First-principles data

Li2FeTiO4 (space group Cm) by r2SCAN => net magnetization 0.0 Bohr magnetons per atom
Cr3RhN (space group Pm-3m) by r2SCAN => net magnetization 0.0 Bohr magnetons per atom
SrHfO3 (space group Pnma) by r2SCAN => net magnetization 0.0 Bohr magnetons per atom
Pd2Se3 (space group Pmmn) by r2SCAN => net magnetization 0.0 Bohr magnetons per atom
LuSb₃O₉ (space group Cc) by r2SCAN+rVV10 => net magnetization 0.0 Bohr magnetons per atom
Fe2CoAl (space group Immm) by r2SCAN => net magnetization 1.6 Bohr magnetons per atom
Sb2TeS2 (space group C2/m) by r2SCAN+rVV10 => net magnetization 0.0 Bohr magnetons per atom
manganese gallium carbide Mn₃GaC (space group Pm3̄m) by r2SCAN => net magnetization 0.0 Bohr magnetons per atom; vs experiment: saturation moment per atom 0.852 μB (cubic perovskite, ferromagnetic cubic phase)
manganese vanadium oxide MnV₂O₅ (space group Cmcm) by r2SCAN+U => net magnetization 0.0 Bohr magnetons per atom
ordered Mg₀.₅Zn₀.₅GeAs₂ (space group I4̄) by HSE06 => net magnetization 0.0 Bohr magnetons per atom
Mg₃TeSe₂ (space group Cc) by r2SCAN+rVV10 => net magnetization 0.0 Bohr magnetons per atom
niobium diarsenide (space group C2/m) by r2SCAN => net magnetization 0.0 Bohr magnetons per atom
Li-Nd-In compound Li₂Nd₃In₄ (space group C2/m) by r2SCAN (remark: 4f moments left out) => net magnetization 0.0 Bohr magnetons per atom
lithium titanium cobalt silicide LiTiCoSi (space group F4̄3m) by r2SCAN => net magnetization 0.0 Bohr magnetons per atom
strontium copper vanadium fluoride Sr₂Cu₂VF₁₂ (space group P1̄) by r2SCAN+U => net magnetization 0.0 Bohr magnetons per atom
Ti-Nb-Mo compound Ti₃Nb₂Mo (space group P2₁/m) by r2SCAN => net magnetization 0.0 Bohr magnetons per atom
ordered Rb₀.₅K₀.₅OH (space group P2₁) by r2SCAN+rVV10 => net magnetization 0.0 Bohr magnetons per atom
zirconium rhodium arsenide ZrRhAs (space group F4̄3m) by r2SCAN => net magnetization 0.0 Bohr magnetons per atom
Co-Al-Sn compound Co₃Al₂Sn₂ (space group Immm) by r2SCAN => net magnetization 0.2 Bohr magnetons per atom
mcconnellite (cuprous chromite) by r2SCAN+U+rVV10 => net magnetization 0.0 Bohr magnetons per atom
yttrium oxytungstate (space group P4₂/mnm) by r2SCAN => net magnetization 0.0 Bohr magnetons per atom
hafnium nickel silicide Hf₂Ni₂Si₃ (space group Cmcm) by r2SCAN => net magnetization 0.0 Bohr magnetons per atom
Hf8C3N4 (space group C2/m) by r2SCAN => net magnetization 0.0 Bohr magnetons per atom
Na2CdCl4 (space group Pbam) by r2SCAN => net magnetization 0.0 Bohr magnetons per atom
Zr3Mn4Si4 (space group Immm) by r2SCAN => net magnetization 0.0 Bohr magnetons per atom
CaMnTi8(PO4)12 (space group R-3) by r2SCAN+U (remark: the magnetic order is undecided) => net magnetization 0.1 Bohr magnetons per atom
Ga2Al4O8(O2) (space group Pnnm) by r2SCAN => net magnetization 0.0 Bohr magnetons per atom
potassium copper antimonide KCu₂Sb₂ (space group C2/m) by r2SCAN => net magnetization 0.0 Bohr magnetons per atom
hafnium titanium nitride HfTi₃N (space group Pmn2₁) by r2SCAN => net magnetization 0.0 Bohr magnetons per atom
Ca-Ga compound CaGa (space group Cmcm) by r2SCAN => net magnetization 0.0 Bohr magnetons per atom
LiLa(CN₂)₂ (space group P2₁/m) by r2SCAN => net magnetization 0.0 Bohr magnetons per atom
calcium vanadium oxide CaV₄O₉ (space group P4/n) by r2SCAN+U+rVV10 (remark: the magnetic order is undecided) => net magnetization 0.0 Bohr magnetons per atom